DFT results

When Cd substituting for Ga in Y3GaO (space group Cmcm) (1 in 6) is calculated with optB88-vdW, the density of states within about 0.4 eV of the Fermi level is 0.746 states/eV per atom.
When Ag5Cu2 (space group I4/mmm) is calculated with EAM (force field), the elastic constant C44 is 51.75 GPa, the Poisson's ratio (Hill average) is 0.368, the longitudinal speed of sound in a polycrystal is 3.926 km/s, the transverse speed of sound in a polycrystal is 1.791 km/s and the elastic Debye temperature is 239.5 K.
When ScPtAg (space group P4/nmm) is calculated with HSEsol+SOC, the calculated band gap is 0.00 eV.
When a freestanding sheet of Au2BrI (space group P42cm) (thickness of 4 layers) is calculated with r²SCAN+D3(BJ), the mean distance to the nearest neighbour is 2.522 Å, the height between the outermost atoms is 24.15 Å and the mean spacing of the layers is 6.669 Å.
When the (311) surface plane of L12 Ni3Fe (space group Pm-3m) (4.2 Å thin film) is calculated with EAM (force field), the surface energy is 2.05 J/m2.
When substitutional I on the Br site in Cs2OsCl5Br (space group I4mm) (1 in every 4 substituted) is calculated with r²SCAN+D3(BJ)-ATM, the net spin moment of the cell is 8 μB and the largest spin moment on one atom is 1.330 μB.
When substitutional Cu on the Ir site (14-fold site) in RuIr2NiAl4 (space group P4mm) (1 in every 8 substituted) is calculated with HSE06, the density of states within about 0.4 eV of the Fermi level is 0.203 states/eV per atom.
When a neutral Al vacancy (next to 10 Al and 2 Cu) in CuAl7 (space group Fm-3m) (64-atom simulation cell, Al-rich chemical potentials) is calculated with SG4 (remark: doubtful: it includes the strain energy of another functional's geometry), the defect formation energy is 0.98 eV.
We ran MS-PBEl on Ga substituting for Zn in a sheet of ZnIn2Se4 (1 in 4) (remark: doubtful: it includes the strain energy of another functional's geometry) and found that its substitution energy is -0.34 eV.
When a neutral As vacancy in In3AsSb2 (space group P1) (36-atom cell) is calculated with PBEsol (remark: doubtful: a label or description may not fit the structure that was computed), the density of states within about 0.4 eV of the Fermi level is 0.419 states/eV per atom.
When FeAl6Ge2 (space group P-62m) is calculated with PET-OMat-S (machine-learned potential), the bulk modulus is 79 GPa.
When the (100) surface plane of SrAg2Zn2 (space group P4/nmm) (4.5 Å thin film) is calculated with optB88-vdW (remark: doubtful), the density of states within about 0.2 eV of the Fermi level is 0.428 states/eV per atom.
We ran HSE06 on In substituting for Ga (site 3 of 3) in Ga3AlNP3 (space group Pmm2) (1 in 12) (remark: doubtful: it includes the strain energy of another functional's geometry) and found that its substitution energy is 0.79 eV.
When the (11-20) surface plane of AcCuF6 (space group R-3m) (7.1 Å thin film) is calculated with PBEsol, the ionization energy is 8.71 eV.
We ran r2SCAN on Bi substituting for Te in a sheet of WSTe (1 in 12) and found that its net spin moment of the cell is 1 μB and its largest spin moment on one atom is 0.178 μB.
We ran r2SCAN on Fe10B4GaGe (space group I422) and found that its density is 7.510 g/cm³, its mean distance to the nearest neighbour is 2.121 Å, its lattice constant a is 5.604 Å, its lattice constant c is 10.48 Å, its mean distance from Ga to its 10 nearest neighbours is 2.459 Å and its mean distance from Ge to its 10 nearest neighbours is 2.454 Å.